SrCaMg4Cu4 intermetallic [P-1, no. 2] was studied in HSE12s, where its density of states within about 0.2 eV of the Fermi energy equals 0.427 states/eV per atom.

P4S9 [P21/c] (+2% uniaxial strain along [100], other dimensions held) was studied in rVV10 (remark: doubtful), where its electron effective mass equals 1.67 mₑ.

the thorium copper antimonide ThCu2Sb2 [P-3m1, no. 164] (ε_biax = +0.75% in the (0001) plane) was studied in DFT-r2SCAN, where its volume equals 23.8 Å3/atom.

Mg4S2SeTe [P3m1, no. 156] was studied in PET-MAD-S 1.6 (machine-learned potential), where its volume equals 26.1 Å3/atom.

the cesium scandium bromide Cs2ScBr5 [P4/mmm, no. 123] (at the lattice parameters of Cs2ScCl5) was studied in rSCAN, where its theoretical energy band gap equals 3.02 eV.

Within DFT-r2SCAN, MgCo2Zn3Si2 [P3m1] (on the lattice of MgRh2Zn3Si2) is found to have an average nearest-neighbor distance ⟨d_NN⟩ of 2.504 Å and a mean Co-site bond distance (CN = 11) of 2.636 Å.

Within r2SCAN+D3(BJ), Cu3Al2GaSe6 [C2] (remark: doubtful: the cells may differ in a second way, such as a distortion that only some of them made, so their differences needn't come from the stated change) is found to have a hole effective mass m_h* harmonically averaged over directions of 0.518 mₑ.

Within DFT-PBEsol, the sodium scandium tungsten oxide NaScW2O8 [P-3m1, no. 164] is found to have a theoretical energy band gap of 4.03 eV.

Within DFT-r2SCAN, RbPtF6 [R-3m] is found to have a theoretical energy band gap of 0.00 eV.

Within DFT-PBEsol, the lutetium selenide LuSe2 [Pma2, no. 28] is found to have a density of states within about 0.4 eV of the Fermi energy of 0.113 states/eV per atom.

Within SevenNet-l3i5 (machine-learned potential), the strontium palladium gallium phosphide SrPd2GaP [I4mm, no. 107] (remark: without LO-TO splitting) is found to have a highest optical phonon frequency at Γ of 255 cm-1.

BeMg3S2Se2 [R3m] (-0.75% biaxial strain in the (10-10) plane) was studied in PET-OMAD-S (machine-learned potential), where its volume equals 21.8 Å3/atom.